NaInClI (space group P4/mmm)
functional: LAK
computed minimum direct energy gap: 1.168 eV